monoclinic ZrO2 [P21/c], Ga on Zr's site next to Ta on Zr's site, charge -1, spin 1/2, about C1 symmetry, nucleus: Zr with 7 O at 2.06 to 2.33 Å, 3.27 Å from the atom with the most spin by PBEsol on HSE06 geometries (remark: hardly checked against measurements for such a metal; the isotropic part lacks core polarization) => axial ⁹¹Zr hyperfine coupling b (A∥ = a + 2b) 2.99 MHz